* Ir₃Sn₄ (R3̄m, No. 166), (101̄1) surface plane, 10.7-Å-thick slab: hybrid DFT (HSE06) vacuum work function 4.34 eV
* half-Heusler HfRhAs (F-43m), (110) surface, 6.4 Å film: DFT (r2SCAN) (remark: doubtful) vacuum work function 4.01 eV
* SrZn2GeSi (I4mm), (100) surface, 8.7 Å film: r2SCAN+SOC vacuum work function 3.37 eV
* TaNi₂Te₃ (P2₁/m, No. 11), 2D sheet, 2L: HSE06+D3(BJ) vacuum work function 4.81 eV
* Mg₃Pd (P6₃/mmc, No. 194), (112̄0) surface plane, 11.5-Å-thick slab: DFT (PBEsol) vacuum work function 3.87 eV
* CaNi₄Ge₆ (I4̄2m, No. 121), (001) surface plane, 8.7-Å-thick slab: hybrid DFT (HSE06) vacuum work function 4.51 eV
* Ca₄Pt₂Pd (R3̄m, No. 166), (101̄1) surface plane, 8.3-Å-thick slab: MS1 vacuum work function 2.42 eV
* Pd₃Au₃Ga₂ (P6̄2m, No. 189), (101̄0) surface plane, 18.3-Å-thick slab: DFT (r2SCAN) vacuum work function 4.81 eV
* Y₃RhPd₂In₂Sn (Amm2, No. 38), (010) surface plane, 19.7-Å-thick slab: DFT (PBEsol) vacuum work function 3.59 eV
* Sc₂IrPt (P4/mmm, No. 123), (110) surface plane, 4.5-Å-thick slab: DFT (PBEsol) vacuum work function 3.74 eV
* YBiO₂I₂, Te replacing I (Te_I) (next to 1 Bi, 4 I, 4 O and 4 Y) in a sheet, 1/8 substitution: WC (remark: doubtful) vacuum work function 5.86 eV
* Ta₂WMo₈ (C2/m, No. 12), (001) surface plane, 13.6-Å-thick slab: DFT (PBEsol) vacuum work function 3.87 eV
* TiNb2Ru3 (P4/mmm), (110) surface, 8.6 Å film: r2SCAN+SOC vacuum work function 4.44 eV
* Nb₃WMo₂, (001) thin film, approximately 14 Å thick, {110} in cubic notation, with silicon replacing the outermost molybdenum: DFT (r2SCAN) vacuum work function 4.36 eV
* TiPd₂Sn (I4/mmm, No. 139), (100) surface plane, 6.4-Å-thick slab: DFT (PBEsol) vacuum work function 4.43 eV
* CaScNi₂Al₄ (Amm2, No. 38), (010) surface plane, 4.0-Å-thick slab: HISS vacuum work function 3.42 eV
* Ti₃S (Cmcm, No. 63), (110) surface plane, 9.4-Å-thick slab: DFT (LDA) vacuum work function 3.55 eV
* PdNi₂Si₄ (R3̄m, No. 166), (112̄0) surface plane, 9.1-Å-thick slab: DFT (PBEsol) vacuum work function 4.75 eV
* BaGdO2 (R-3m), (11-20) surface, 3.5 Å film: MS1 vacuum work function 2.88 eV
* orthorhombic bismuth iron oxide, (100) surface plane, 8.3-Å-thick slab: DFT (PBEsol) (remark: not the ground state; doubtful) vacuum work function 4.42 eV [measured: BiFeO3 (R3c): work function 4.8 eV]
* Ga₂Al₃O₈ (C2/m, No. 12), (110) surface plane, 14.5-Å-thick slab: r2SCAN+rVV10 vacuum work function 6.94 eV
* Sr₂Cu₃Al₆, (101̄0) thin film, ≈13-Å-thick layer with the outermost Cu substituted by Ni, indices in the ordered crystal's lattice basis: hybrid DFT (HSE06) vacuum work function 2.92 eV
* La₂ScZn (P4mm, No. 99), (110) surface plane, 10.0-Å-thick slab: DFT (PBEsol) vacuum work function 3.10 eV
* Ti₄InGeC₂ (P6̄m2, No. 187), (112̄0) surface plane, 7.7-Å-thick slab: r2SCAN+SOC vacuum work function 3.43 eV